DFT results

CoMoP2(11-20) surface (P6_3/mmc, no. 194), 8.2 Å thick | WC (remark: doubtful: it includes the strain energy of another functional's geometry) | E_surf 2.58 J m⁻²
NaAgTl2F6 (R3, no. 146), O(F) (2-fold site), substitution level 1/18 | optB88-vdW | total spin moment per cell 1 μB | highest spin magnetic moment among all atomic sites 0.452 μB